Computed values

zinc blende aluminium phosphide, tungsten at the aluminum position, q = +1, 2 unpaired spins by HSE06 → isotropic on-site force constant of W 18.9 eV/Å²
zinc blende gallium(III) arsenide, tungsten at the gallium position, q = +1, 2 unpaired spins by PBEsol → isotropic on-site force constant of W 17.6 eV/Å²
zinc blende boron phosphide in F-43m, no. 216, tungsten at the boron position, q = +1, 2 unpaired spins by r²SCAN → isotropic on-site force constant of W 27.0 eV/Å²
ZnInGaO4 in R3m, W on In's site, ordered model, charge +3 by HSE06 (remark: its small supercell probably lowers the symmetry) → W self-force constant along the softest principal axis 24.7 eV/Å², middle eigenvalue of the on-site force-constant matrix of W 36.2 eV/Å², on-site force constant of W along the stiffest direction 36.7 eV/Å²
alpha-gallium(III) nitride, tungsten at the gallium position, in the q = +3 charge state by r²SCAN → W self-force constant along the softest principal axis 45.4 eV/Å², middle eigenvalue of the on-site force-constant matrix of W 49.1 eV/Å², on-site force constant of W along the stiffest direction 49.1 eV/Å²
carbon (C) in Fd-3m, no. 227, substitutional tungsten dopant, charge q = 0, 2S = 2 by r²SCAN → isotropic on-site force constant of W 51.8 eV/Å²
4H-silicon carbide, tungsten at the silicon position, 4H, Si(k) site, q = +2 by PBEsol (remark: from a small supercell, whose images affect the defect strongly) → W self-force constant along the softest principal axis 33.2 eV/Å², middle eigenvalue of the on-site force-constant matrix of W 39.5 eV/Å², on-site force constant of W along the stiffest direction 39.6 eV/Å²
diamond cubic silicon in Fd-3m, no. 227, substitutional tungsten dopant, charge q = 0, 2S = 2 by r²SCAN → isotropic on-site force constant of W 16.4 eV/Å²
rutile stannic oxide, tungsten at the tin position, in the q = +2 charge state by PBEsol → W self-force constant along the softest principal axis 27.4 eV/Å², middle eigenvalue of the on-site force-constant matrix of W 31.4 eV/Å², on-site force constant of W along the stiffest direction 42.4 eV/Å²
alpha-germanium, substitutional tungsten dopant, charge q = 0, 2S = 2 by r²SCAN → isotropic on-site force constant of W 15.9 eV/Å²